{"formula": "Y5Sc4", "sg": "Fmmm", "xc": "r2SCAN", "net spin moment [μB/atom]": 0.21}
{"formula": "WMnCeNaO6", "sg": "R3m", "xc": "r2SCAN+U", "net spin moment [μB/atom]": 0.00}
{"formula": "SnGeVO6", "sg": "P42nm", "xc": "r2SCAN+U", "net spin moment [μB/atom]": 0.00}
{"formula": "Np2Li6O7", "sg": "P-1", "xc": "r2SCAN", "net spin moment [μB/atom]": 0.00}
{"formula": "GdCuAl2", "sg": "Cmmm", "xc": "r2SCAN", "net spin moment [μB/atom]": 0.00}
{"formula": "PtCo6Fe", "sg": "C2/m", "xc": "r2SCAN", "net spin moment [μB/atom]": 1.82}
{"formula": "PdMnRbCl6", "sg": "Cm", "xc": "r2SCAN+U+rVV10", "net spin moment [μB/atom]": 0.00}
{"formula": "Al5Mn3", "sg": "Cmmm", "xc": "r2SCAN", "net spin moment [μB/atom]": 0.00}
{"formula": "Pt5RuNi6", "sg": "Immm", "xc": "r2SCAN", "net spin moment [μB/atom]": 0.74}
{"formula": "Pd4BaO8", "sg": "R-3m", "xc": "r2SCAN", "net spin moment [μB/atom]": 0.00}
{"formula": "Pd8RhV2", "sg": "C2/m", "xc": "r2SCAN", "net spin moment [μB/atom]": 0.23}
{"formula": "PaGa2SrI8", "sg": "P2/m", "xc": "r2SCAN+rVV10", "net spin moment [μB/atom]": 0.08}
{"formula": "LaYBi", "sg": "I4/mmm", "xc": "r2SCAN+rVV10", "net spin moment [μB/atom]": 0.18}
{"formula": "Al2FeTeO8", "sg": "Cmmm", "xc": "r2SCAN+U", "net spin moment [μB/atom]": 0.00}
{"formula": "TiCrSbO6", "sg": "P42nm", "xc": "r2SCAN+U", "net spin moment [μB/atom]": 0.00}
{"formula": "Rb2TiBr5", "sg": "Pmmm", "xc": "r2SCAN+U+rVV10", "net spin moment [μB/atom]": 0.00}
{"formula": "C28H18Br4CoF2N2O2", "sg": "C2", "xc": "r2SCAN+rVV10", "net spin moment [μB/atom]": 0.05}
{"formula": "Ag2F5", "sg": "C2/m", "xc": "r2SCAN", "net spin moment [μB/atom]": 0.00}
{"formula": "Rh2FeCa2", "sg": "Immm", "xc": "r2SCAN", "net spin moment [μB/atom]": 0.00}
{"formula": "PdCu3Tl2F12", "sg": "C2", "xc": "r2SCAN", "net spin moment [μB/atom]": 0.00}
{"formula": "U3CeK3S8", "sg": "R-3m", "xc": "r2SCAN+rVV10", "net spin moment [μB/atom]": 0.60}
{"formula": "IrCrAlO6", "sg": "P42nm", "xc": "r2SCAN+U", "net spin moment [μB/atom]": 0.00}
{"formula": "VSnCl6", "sg": "P-31c", "xc": "r2SCAN+U+rVV10", "net spin moment [μB/atom]": 0.00}
{"formula": "Ba2CuP2O8", "sg": "C2/m", "xc": "r2SCAN", "net spin moment [μB/atom]": 0.00}
{"formula": "MnFr2H5", "sg": "I4mm", "xc": "r2SCAN", "net spin moment [μB/atom]": 0.00}
{"formula": "CuSc5", "sg": "C2/m", "xc": "r2SCAN", "net spin moment [μB/atom]": 0.22}
{"formula": "VSb2", "sg": "I4/mcm", "xc": "r2SCAN", "net spin moment [μB/atom]": 0.00}
{"formula": "Ta2AmBa3O9", "sg": "P-3m1", "xc": "r2SCAN", "net spin moment [μB/atom]": 0.47}
{"formula": "TaRhGaO6", "sg": "P42nm", "xc": "r2SCAN", "net spin moment [μB/atom]": 0.00}
{"formula": "NpK3Br6", "sg": "P21/c", "xc": "r2SCAN+U", "net spin moment [μB/atom]": 0.40}
{"formula": "ZnVCl4", "sg": "P2/m", "xc": "r2SCAN+U+rVV10", "net spin moment [μB/atom]": 0.00}
{"formula": "YK2Cs3F9", "sg": "P-3m1", "xc": "r2SCAN", "net spin moment [μB/atom]": 0.07}